Crystal; System; Method; Remark; Result
single Sn_Si defect 0.6 Å beneath the Si-terminated (111) surface of C54-TiSi2; axes a < b < c; rev-vdW-DF2; the clean surface is partly reconstructed; "z(Sn) − z(top atoms of clean surface) 0.03 Å; distance of Sn from the ideal lattice position 0.66 Å; minimum Sn–Si interatomic distance 2.65 Å; minimum Sn–Ti interatomic distance 2.66 Å; net charge on tin (Bader partitioning) -0.33 e; maximum atomic displacement d_max in the host 0.19 Å"
single tin solute atom on a substitutional site 3.9 Å below the (100) surface of palladium; -; rev-vdW-DF2; -; "z(Sn) − z(top atoms of clean surface) -3.83 Å; distance of Sn from the ideal lattice position 0.05 Å; minimum Sn–Pd interatomic distance 2.77 Å; net charge on tin (Bader partitioning) 0.92 e; maximum atomic displacement d_max in the host 0.09 Å"
Sn in place of one Al atom 2.1 Å below the Al/Co-terminated CoAl(110) surface; -; rev-vdW-DF2; -; "z(Sn) − z(top atoms of clean surface) -2.05 Å; distance of Sn from the ideal lattice position 0.07 Å; minimum Sn–Co interatomic distance 2.46 Å; minimum Sn–Al interatomic distance 2.88 Å; net charge on tin (Bader partitioning) 0.21 e; maximum atomic displacement d_max in the host 0.13 Å"
Sn_Cu in CuAl2(001) (θ phase, Al-terminated, site depth 3.5 Å); -; rev-vdW-DF2; -; "z(Sn) − z(top atoms of clean surface) -3.18 Å; distance of Sn from the ideal lattice position 0.29 Å; minimum Sn–Cu interatomic distance 2.64 Å; minimum Sn–Al interatomic distance 2.75 Å; net charge on tin (Bader partitioning) -1.31 e; maximum atomic displacement d_max in the host 0.54 Å"